DFT results

Compound, System, Functional, Remark, C-H bond distance [angstrom], Shortest C-C bond distance [angstrom], Longest C–C bond length [angstrom], Bond length between adsorbate C and surface Si [angstrom], Height relative to the topmost heavy atom of the surface before adsorption [angstrom]
"bare NiSi(010), in the setting Pnma, whose b is the shortest axis", "C atom (bonded to H and 2 C, and to Si of the surface) of intact adsorbed pyridine, coverage 0.89 per nm²", r2SCAN+rVV10, "the thin slab distorts; the surface is metastable, as it has a lower form", 1.09, 1.40, 1.48, 2.15, 2.1